Simulation summary

At the r²SCAN level, ZrMnAs in P$\bar{6}$2m, hexagonal shows a shear modulus of 78.6 GPa, a Young's modulus of 196 GPa, a Poisson ratio of 0.25, a density of 7.32 g/cm³, a hydrostatic bulk modulus of 128 GPa and a universal anisotropy index of 0.27.
At the r2SCAN + spin-orbit coupling level, SrPbHgO2Cl2 in Cm shows a r2SCAN gap with the coupling of 3.01 eV.
According to r²SCAN, gamma-LiBO$_{2}$ has an electron mass (in the ab plane) of 0.58 m_e and an electron mass (along c) of 0.47 m_e.
At the r²SCAN level, Zr4Al2CN in P-3m1 shows a volume of 16.9 Å³ per atom.
According to r²SCAN, ScHf2AuN in P4/mmm has a permittivity at 633 nm (ε1) of 12 and a permittivity at 633 nm (ε2) of 17.
According to r²SCAN, Y2Ga5 in C2/m has an elastic constant (C46) of 5.4 GPa.
According to r²SCAN, Mo$_{3}$C$_{2}$ in R$\bar{3}$c, rhombohedral has an absorption of a small sphere in water (400 to 700 nm) of 13 μm²/μm³ and an absorption of a small sphere in water (700 to 1350 nm) of 3.9 μm²/μm³.
At the r2SCAN+U+rVV10 level, RbCuFe$_{2}$Br$_{8}$ in C2/m, monoclinic shows a net moment of 0.00 μB per atom.